We ran PBEsol on r²SCAN geometries on Mn on Ta's site in TaC [Fm-3m] and found that its magnetic moment of Mn is 2.41 μB. We ran r²SCAN + transition-state theory with a kT/h prefactor on oxygen vacancy near the a-SiO$_{2}$/a-InGaZnO$_{4}$ interface (model 2) (0.5 Å into the amorphous InGaZnO4 from interface 1, total charge +2, reaction: H in the O vacancy + H on a nearby anion → the vacancy + H2) (remark: one path at one site in one model; not checked against measurements) and found that its log10 of the zero-point-corrected reverse rate per second (at 125 °C) is 2.1 and its log10 of the zero-point-corrected reverse rate per second (at 400 °C) is 6.7. When the gas-phase dissociative electron attachment e⁻ + Mo(NtBu)(NMe2) → Mo(NMe2) + NtBu⁻ is calculated with r²SCAN-D4//ωB97X-D3(BJ) (remark: not checked against measurements), the thermochemical threshold energy at 0 K is 4.33 eV. When a C atom (in C8H10O2Ru; bonded to O and Ru, and to Pt of the surface; one of 2 alike) of the adsorbed product of the step Ru(dmbd)(CO)3 → Ru(dmbd)(CO)2* + CO* (dmbd = 2,3-dimethylbutadiene) on uncovered (111) face of platinum (coverage 0.94 per nm²) is calculated with RPBE ΔSCF on r²SCAN+rVV10 geometries (remark: its lab check passed, but had no case like this; the program warned about the relaxation's electronic state; the product may have lower forms), the core-level C 1s binding energy (from the Fermi level, calibrated to one measured line) is 285.71 eV. When tetragonal AgTi$_{2}$ [I4/mmm] (r2SCAN structure) is calculated with r2SCAN, the ballistic conductance per area (across the (001) plane) is 0.593 ×10¹⁵ S/m², the ballistic conductance per area (across the (100) plane) is 0.431 ×10¹⁵ S/m², the ballistic conductance per area (across the (110) plane) is 0.451 ×10¹⁵ S/m², the ballistic conductance per area (across the (101) plane) is 0.445 ×10¹⁵ S/m² and the ballistic conductance per area (across the (111) plane) is 0.466 ×10¹⁵ S/m². When an O atom (neighbours In at 2.12 Å (which has 5 O), In at 2.14 Å (5 O), In at 2.20 Å (5 O), Zn at 2.32 Å (5 O)) in amorphous InGaZnO_x (In/Ga/Zn molar ratio 10/1/1) (defect-free, quenched sample 1) is calculated with r²SCAN ΔSCF (remark: not checked against measurements; a learned potential made the glass), the core-level O 1s binding-energy shift (relative to its element's mean in the defect-free film) is 0.23 eV. When the Σ9 (552)/(-1-12)[1-10] asymmetric tilt grain boundary in bcc Fe is calculated with RPBE (remark: the same calculation in r2SCAN missed its lab check), the grain boundary energy is 1.614 J/m². When SiF$_{2}$I$_{2}$* → SiF$_{2}$I* + I* on the Si-terminated NbSi$_{2}$(10-12) surface is calculated with rev-vdW-DF2 (remark: not checked against measurements), the reaction energy (each species adsorbed separately) is -1.62 eV. We ran LAK on r²SCAN geometries on a Ga atom (bonded to 5 O; 2.79 Å from the defect) at interstitial H (charge -1; as a hydroxyl; nearest metals In at 2.6 Å, In at 2.6 Å, In at 2.7 Å, Ga at 2.8 Å and Ga at 2.9 Å) in amorphous ternary oxide containing indium and gallium in a mole ratio of 3 to 1 (remark: such values missed their lab check; a learned potential made the glass; it may ionize in a larger cell; metals trap two of the electrons, and in HSE06 such forms are almost never as stable as charge +1) and found that its quadrupole coupling C_Q of ⁷¹Ga is 10.8 MHz. We ran r2SCAN on an In atom (with a share of the trapped electrons; neighbours O at 2.20, 2.21, 2.24 and 2.25 Å; nearest metal In at 2.85 Å; 3.6 Å from the defect) at interstitial H (charge -1; as a hydroxyl; nearest metals Ga at 2.4 Å, In at 2.6 Å, In at 2.6 Å, In at 2.6 Å and In at 2.9 Å) in amorphous InGaZnO_x (In/Ga/Zn molar ratio 2/2/1) (remark: such values missed their lab check, which had only other elements; a learned potential made the glass; it may ionize in a larger cell; metals trap two of the electrons, and in HSE06 such forms are almost never as stable as charge +1) and found that its quadrupole coupling C_Q of ¹¹⁵In is -255 MHz and its field-gradient asymmetry η is 0.66. We ran transition-state theory on HSE06-D3(BJ)//r²SCAN+rVV10 on the reaction O-H* + Ru(EtCp)2 → O-Ru(EtCp)* + EtCpH (Ru(EtCp)2 = bis(ethylcyclopentadienyl)ruthenium) at a full inhibitor layer of aniline (bound by aniline + OH* → C6H6N* + H2O; 4.5 per nm²) on a-Al$_{2}$O$_{3}$ (7.2 OH/nm²) (1.11 nm² cell, gas at 10 Pa) (remark: not checked against measurements; from a constrained structure, not a true saddle; one patch of a glass that a learned potential made; the final products' energy is unknown; the slab has a lower form; with estimated vibrations) and found that its log10 of the net rate per site in s⁻¹, ignoring competing reactions (150 °C) is -109.2, its log10 of the net rate per site in s⁻¹, ignoring competing reactions (250 °C) is -88.8 and its log10 of the net rate per site in s⁻¹, ignoring competing reactions (350 °C) is -74.9. We ran r2SCAN on an In atom (bonded to 6 O; 2.23 Å from the defect) at an O vacancy (charge +2; the missing O was bonded to 3 In and 1 Zn; nearest metals In at 2.2 Å, Zn at 2.3 Å, In at 2.4 Å, In at 2.6 Å and Ga at 3.1 Å) in am-InGaZnO$_{4}$ (remark: such values missed their lab check, which had only other elements; a learned potential made the glass) and found that its quadrupole coupling C_Q of ¹¹⁵In is 304 MHz and its field-gradient asymmetry η is 0.23. We ran rev-vdW-DF2 on the reaction AlCl2F* → AlCl2* + F* on Al-terminated γ-TiAl(110) and found that its Al-F distance in the transition state (breaking bond) is 3.13 Å, its magnitude of the transition state's imaginary frequency (rigid slab) is 114 cm-1, its net Bader charge on the adsorbate in the transition state is -1.69 e and its zero-point correction to the forward barrier is -0.02 eV. When the gas-phase dissociative ionization e⁻ + AlCl3(thf) → AlCl2(thf) + Cl⁺ + 2 e⁻ (thf: tetrahydrofuran) is calculated with ωB97M-V//ωB97X-D3(BJ) (remark: not checked against measurements), the thermochemical threshold energy at 0 K is 18.48 eV. We ran ωB97M-V//ωB97X-D3(BJ) on the gas-phase dissociation BCl3(thf)⁻ (rearranged) → BCl2(thf) + Cl⁻ (thf: tetrahydrofuran) (remark: not checked against measurements) and found that its dissociation energy at 0 K is 3.09 eV. We ran RPBE//rev-vdW-DF2 on the elementary step SiBrN(CH$_{3}$)$_{2}$(ad) → N(CH$_{3}$)$_{2}$(ad) + SiBr(ad) on TiSi(210) terminated by Si atoms (axis order b < c < a) and found that its activation barrier from the adsorbed reactant is 0.85 eV. We ran ωB97M-V//ωB97X-D3(BJ) on the gas-phase dissociation GaI2⁺ → GaI⁺ + I (remark: not checked against measurements) and found that its dissociation energy at 0 K is 2.59 eV. We ran LAK on r²SCAN geometries on an O atom (bonded to 3 In and 1 Ga; 2.88 Å from the defect) at an O vacancy holding one H (charge -1; as H on metal; the missing O was bonded to 2 In and 2 Zn; nearest metals Ga at 1.6 Å, In at 1.6 Å, Zn at 2.1 Å, Ga at 3.2 Å and Zn at 3.4 Å) in amorphous InGaZnO_x (In/Ga/Zn molar ratio 3/1/1) (remark: such values missed their lab check; a learned potential made the glass; it may ionize in a larger cell; metals trap two of the electrons, and in HSE06 such forms are almost never as stable as charge +1) and found that its quadrupole coupling C_Q of ¹⁷O is -1.78 MHz. We ran ωB97M(2) with measured sublimation enthalpies and rev-vdW-DF2's formation energy of the solid on the reaction CoCp(CO)2(g) + Si2H6(g) → CoSi2(s) + 5/2 C2H2(g) + 2 CO(g) + 3 H2(g) (remark: the same calculation in ωB97M-V missed its lab check) and found that its reaction enthalpy at 298 K is 5.66 eV. When gaseous LaH(NHMe)2⁺ (doublet, rearranged, cation of: hydridobis(methylamido)lanthanum) is calculated with ωB97X-D3(BJ), the Hirshfeld charge on the La atom is 0.77 e and the Hirshfeld spin population on the La atom is 0.94. When the conversion of surface-bound Me-amd and H$_{2}$O into surface-bound HMe-amd and OH on ruthenium (10-11) (HMe-amd: N,N'-dimethylacetamidine, Me-amd: N,N'-dimethylacetamidinate) is calculated with optB88-vdW//rev-vdW-DF2 (remark: not checked against measurements), the reaction energy (each species adsorbed separately) is -0.33 eV. When 4-layer MoSe$_{2}$ with AbA BaB AcA CaC stacking (sites lettered from the bottom, anions in capitals) is calculated with r²SCAN+rVV10 (remark: not checked against measurements), the valence band maximum relative to the vacuum above (at Γ) is -5.271 eV, the share of the valence band maximum on layer 1 from the bottom is 6 %, the share of the valence band maximum on layer 2 from the bottom is 33 %, the share of the valence band maximum on layer 3 from the bottom is 48 %, the share of the valence band maximum on layer 4 from the bottom is 14 % and the conduction band minimum relative to the vacuum above (at 0.56 of the way from Γ to K) is -4.154 eV. We ran transition-state theory on r²SCAN+rVV10 on Hf(NO3)4 adsorbed on a full inhibitor layer of acetic acid (bound by AcOH + OH* → C2H3O2* + H2O; 3.4 per nm²) on a-SiO$_{2}$ (4.1 OH/nm²) (1.45 nm² cell, gas at 10 Pa) (remark: not checked against measurements; one patch of a glass that a learned potential made; the slab has a lower form; with estimated vibrations) and found that its log10 of the equilibrium fractional coverage by the intact molecule, ignoring reactions (250 °C) is -2.1. When the reaction Sc(Me-amd)Cp2* → Sc(CH3NC(CH3)NCH2)Cp2* + H* on Al/Sc-terminated Al3Sc(111) (Me-amd: N,N'-dimethylacetamidinate) is calculated with harmonic transition-state theory on optB88-vdW//rev-vdW-DF2 (remark: the same calculation in rev-vdW-DF2 missed its lab check on barriers), the log10 of the forward rate constant in s⁻¹ (200 °C) is 1.8, the log10 of the forward rate constant in s⁻¹ (300 °C) is 3.7, the log10 of the forward rate constant in s⁻¹ (400 °C) is 5.1, the log10 of the backward rate constant in s⁻¹ (300 °C, per site at unit coverages) is 1.9 and the log10 of the reaction probability per collision from the gas (300 °C) is -4.6. When a single Ir adatom on uncoated TiC(100) is calculated with transition-state theory on RPBE with r²SCAN+rVV10's prefactor (remark: the same calculation in r2SCAN+rVV10 missed its lab check on barriers), the rate per path of hopping in the easiest direction (25 °C) is 1.8e+07 s⁻¹, the rate per path of hopping in the easiest direction (100 °C) is 2e+08 s⁻¹, the rate per path of hopping in the easiest direction (250 °C) is 3.3e+09 s⁻¹ and the rate per path of hopping in the easiest direction (400 °C) is 1.5e+10 s⁻¹. When AbA/BcB/CaC/AcA-stacked 4-layer MoS$_{2}$ (sites lettered from the bottom, anions in capitals) is calculated with optB86b-vdW (remark: not checked against measurements), the lattice constant (fixed at the lone layer's) is 3.161 Å, the interlayer binding energy (per interface) is 25.26 meV/Å², the electrostatic potential step (vacuum above minus below) is -118.9 mV and the out-of-plane 2D polarization (positive upward) is -1.053 pC/m. We ran HSE06 on a Si dangling bond (backed by two Ge and one Si) with Al in place of the Si near the interface of HfO2/SiO2 on Si0.75Ge0.25(001) strained to Si (0.6 Å into the Si0.75Ge0.25 from interface 4, the lower (001) face of Si0.75Ge0.25 against SiO2) (remark: one site in one model; this method missed its lab check) and found that its isotropic Al-27 hyperfine coupling of the atom with the most spin (charge state -1) is 518.7 MHz. When the reaction MoO2Cl2 → MoO2Cl2* (between the inhibitors) at a full inhibitor layer of butyltrihydroxysilane (bound by Si(nBu)(OH)3 → SiC4H11O3* + ½ H2; 5.6 per nm²), less one molecule per cell, on bare TiN(100) surface (1.78 nm² cell) is calculated with optB88-vdW//r²SCAN+rVV10 (remark: not checked against measurements; the top may be a constrained point on the way into the layer), the transition-state energy (relative to the separated reactants) is -0.42 eV and the activation barrier (from the adsorbed state) is 0.62 eV. When Al(C$_{2}$H$_{5}$)$_{3}$Cl* → Al(C$_{2}$H$_{5}$)$_{2}$Cl* + C$_{2}$H$_{5}$* on Al/Rh-terminated RhAl(110) is calculated with rev-vdW-DF2, the Al-C distance in the transition state (breaking bond) is 3.12 Å, the magnitude of the transition state's imaginary frequency (rigid slab) is 40 cm-1, the net Bader charge on the adsorbate in the transition state is -0.29 e and the zero-point correction to the forward barrier is -0.03 eV. We ran PBE0-D3(BJ)//ωB97X-D3(BJ) on gaseous TiCl3(OiPr) (name: trichloro(isopropoxo)titanium) (remark: not checked against measurements) and found that its vertical ionization energy is 10.59 eV, its vertical electron affinity is 1.46 eV, its adiabatic electron affinity is 2.12 eV and its anion vertical detachment energy is 2.69 eV. We ran rev-vdW-DF2//r²SCAN+rVV10 on the reaction Mo(CO)6 → Mo(CO)6* (between the inhibitors) at a full inhibitor layer of isopropanol (bound by iPrOH → C3H7O* + ½ H2; 4.0 per nm²) on clean (110) facet of W (1.48 nm² cell) (remark: not checked against measurements; the inhibitors move aside, over an unknown barrier) and found that its reaction energy (from the separated reactants to the adsorbed products) is -2.32 eV. We ran B2GP-PLYP-D3(BJ)//ωB97X-D3(BJ) on the gas-phase dissociation Ta(NtBu)F2 → Ta(NtBu)F + F (remark: not checked against measurements) and found that its bond dissociation energy at 0 K is 6.63 eV.